When orthorhombic barium silicide (Pnma) (temperature: 300) is calculated with Boltzmann equation in r2SCAN, the r²SCAN-calculated mean κph at room temperature is 1.45 W/(m·K), the smallest eigenvalue of the κL tensor at room temperature (r2SCAN-BTE) is 1.31 W/(m·K), the ratio of maximum to minimum directional lattice thermal conductivity at room temperature from the Boltzmann transport equation with the r2SCAN functional is 1.22, the mean phonon Γ/ω at room temperature (r2SCAN BTE) is 2.32 % and the relative coherence contribution to the lattice thermal conductivity at room temperature (BTE, r2SCAN) is 6.70 %. When it is measured, the thermal conductivity is 1.55 W/(m K) (293 K, approximate).
When monoclinic Bi₃LaSr₃ (C2) is calculated with r2SCAN+rVV10, the net spin moment is 0.00 Bohr magnetons per atom.
We ran r2SCAN+rVV10 on NaSbTe2 (R-3m) and found that its crystal density is 5.33 g/cm^3, its decomposition energy (negative if stable) is -31 meV per atom and its cohesive energy of the solid is 2.75 eV atom⁻¹. Experimentally, NaSbTe2 (cubic, Fm-3m) has a density of 5.24 g/cm³ (calculated from lattice parameters; quenched, metastable).
When triclinic C₃H₅NS₂ (P1̄) is calculated with the Bethe-Salpeter equation for an X-ray absorption spectrum (on r2SCAN's bands), the BSE absorption cross-section at the first N K-edge peak is 2.61 Mb.
When orthorhombic BeCd₂HgTe₄ (Pmm2) is calculated with r2SCAN+rVV10, the net spin moment is 0.00 Bohr magnetons per atom.
When orthorhombic Bi₂GeO₅ (Cmc2₁) is calculated with HSE06 with spin-orbit coupling, the CBM spin splitting (HSE06) is 0.000 meV, the HSE06 k-linear spin-splitting coefficient at the CBM is 0.18 eV Å, the Rashba contribution to the spin texture at the conduction band edge (HSE06) is 3 %, the single-axis share of the spin texture at the conduction band minimum in HSE06 is 66 %, the overall weight of one spin axis in the CB-edge spin texture with the HSE06 hybrid functional is 66 % and the HSE06 VBM valley splitting is 0.000 meV.
We ran DFT-r2SCAN on the (101̄0) surface plane of hexagonal PtLi₂Si₃ (P6₃/mmc) and found that its vacuum work function is 3.98 eV.
When the (201) surface plane of tetragonal SnZnOs₄Ta₂ (P4/mmm) is calculated with DFT-r2SCAN, the vacuum work function is 4.53 eV.
We ran DFT-r2SCAN on the (114) surface plane of tetragonal CuTaSi (I4/mmm) and found that its surface formation energy is 2.12 J/m2.
We ran DFT-r2SCAN on orthorhombic CuBSeS (I2₁2₁2₁) (temperature: 300) and found that its c-axis phonon thermal conductivity κph at room temperature (Boltzmann transport equation, r²SCAN meta-GGA) is 7.83 W/(m·K).
We ran r2SCAN+rVV10 on AuAsTe (C2/c) and found that its atomic volume is 25.0 Å³ per atom.
We ran DFT-r2SCAN on orthorhombic GaZnNi₂ (Pmm2) and found that its net spin moment is 0.00 Bohr magnetons per atom.
We ran r2SCAN+rVV10 on the (101) surface plane of orthorhombic Ga₃InS₄ (Pnma) (alternate slab termination) and found that its surface formation energy is 0.55 J/m2.
When tetragonal Sn₂MgCaTe₄ (P4mm) (temperature: 300, bands: hse06, carriers: holes, doping: 19) is calculated with phonons at Γ and the response to a field (r2SCAN+rVV10), the effective POP energy is 17 meV.
We ran r2SCAN with independent particles and HSE06's gap, at long wavelengths on orthorhombic CuSbTeSe (Pnma) and found that its long-wavelength birefringence in the independent-particle approximation is 0.312 and its n(0) (IPA) is 3.71.
When the (110) surface plane of cubic Be₃Zn₄Si₃O₁₃ (P4̄3n) is calculated with DFT-r2SCAN, the surface formation energy is 1.04 J/m2.
When calcite-type chromium orthoborate (temperature: 300, grain: 20) is calculated with r2SCAN+U (remark: without scattering by spins), the maximum directional κL at room temperature from the r2SCAN+U phonon Boltzmann transport equation is 50.96 W/(m·K), the κl,avg (300 K, isotopically pure, BTE, r²SCAN+U) is 50.56 W/(m·K), the κph,a (300 K, r2SCAN+U BTE) is 50.96 W/(m·K), the lattice thermal conductivity along the b axis at room temperature (BTE, r2SCAN+U) is 50.96 W/(m·K) and the phonon thermal conductivity in the c direction at room temperature from the BTE with r2SCAN+U force constants is 46.43 W/(m·K).
When triclinic Al₆Mg₅O₁₄ (P1̄) is calculated with DFT-HSE06, the theoretical band gap Eg is 6.73 eV.
When the (021) surface plane of orthorhombic PdCr (Cmcm) is calculated with DFT-r2SCAN, the surface formation energy is 1.63 J/m2.
We ran DFT-r2SCAN on triclinic AlInCu₂SeS₃ (P1) and found that its atomic volume is 20.5 Å³ per atom.
We ran Boltzmann equation in PET-OMat, on a structure that the potential relaxed and DFT didn't on rhombohedral Al₂MnMgO₆ (R3) (temperature: 300) (remark: without scattering by spins) and found that its κph,b (300 K, MLIP + BTE) is 18.66 W/(m·K) and its lattice thermal conductivity along [001] at room temperature obtained by solving the BTE with MLIP force constants is 21.06 W/(m·K).
We ran r2SCAN+rVV10 on HgGa2 (P-3m1) and found that its net spin moment is 0.00 Bohr magnetons per atom.
When triclinic Zn₃Mg₂O₈H₈Br₆ (P1̄) is calculated with DFT-HSE06, the theoretical band gap Eg is 2.33 eV.
When the (0001) surface plane of hexagonal VSi₂N₄ (P6₃/mmc) is calculated with r2SCAN+rVV10, the surface formation energy is 0.22 J/m2.